Calculated properties

crystal & system & theory & remark & result \\
\hline
Pca2_1 ZrO2 (100) slab in vacuum (6 cation layers) & polar axis c, 1×2 cell, bare, doped with 1 N for O and 1 F for O per 51 Å² cell, dopants in the middle layers & r2SCAN on r2SCAN+rVV10 geometries & not checked against measurements; the doped film is only metastable & N substitution energy, HF and NH3 consumed and H2O produced 1.901 eV per N; absolute change in vacuum-level offset upon doping 0.14 eV \\
Pca2_1 Hf0.5Zr0.5O2 (010) slab in vacuum (6 cation layers) & polar axis c, Hf and Zr in alternate planes, 2×1 cell, bare, doped with 2 N for O and 1 O vacancy per 53 Å² cell, dopants in the middle layers & LDA on r2SCAN+rVV10 geometries & not checked against measurements; the doped film is only metastable; includes a rearrangement of a face & dissolution energy of N from NH3 with formation of H2O 2.742 eV per N; absolute change in vacuum-level offset upon doping 0.00 eV \\